| Compound | Space group | Theory | Cell volume per atom [Å^3/atom] |
|---|---|---|---|
| MnFeOTe | P2_1/m, monoclinic | r2SCAN | 19.0 |
| Sc4Ni3Ga16 | P4/mmm, tetragonal | r2SCAN | 16.0 |